{"compound": "iron interstitial embedded in the layer of an unsupported 2H-WSe2 monolayer", "method": "HSE06 hybrid DFT", "remark": "the same atoms are lower as another defect; not checked against measurements", "binding energy of the free neutral atom to the sheet (positive if bound) [eV]": -0.60}